[DFT-r2SCAN] LiSc3Ru2 (P4/mmm): formation energy per atom = -0.45 eV per atom
[DFT-r2SCAN] RbTaO3 (R3m): formation energy per atom = -2.84 eV per atom
[DFT-r2SCAN] Sc5Al2O2 (Imma): formation energy per atom = -1.60 eV per atom
[r²SCAN+U] La2Cu2MgO6 (I4/mmm): formation energy per atom = -2.45 eV per atom
[r²SCAN+rVV10] HgIn2S4 (Fd-3m): formation energy per atom = -0.65 eV per atom
[r²SCAN+rVV10] LiVCl4 (C2/m): formation energy per atom = -1.83 eV per atom
[DFT-r2SCAN] Fe4Co5 (I4/mmm): formation energy per atom = -0.15 eV per atom
[DFT-r2SCAN] Ho3Cd8 (R-3m): formation energy per atom = -0.31 eV per atom
[DFT-r2SCAN] Ho2Ga3Si (Pmm2): formation energy per atom = -0.74 eV per atom
[DFT-r2SCAN] Sc3Se2S2 (C2/m): formation energy per atom = -2.09 eV per atom
[r²SCAN+rVV10] AuIn5Se4S4 (Cmm2): formation energy per atom = -0.61 eV per atom
[DFT-r2SCAN] SrPd (Cmcm): formation energy per atom = -0.61 eV per atom